Crystal; Symmetry; System; Method; Computed band gap [eV]
yttrium fluoride YF₃; Pnma, No. 62; (010) slab, 10.4 Å thick layer; PBE0@PBE; 10.24